Calculated properties

With DFT (LDA), we obtain for trigonal Hf3Fe6Sn2C [P-3m1] (remark: doubtful: it includes the strain energy of another functional's geometry) a formation energy of 0.00 eV/atom.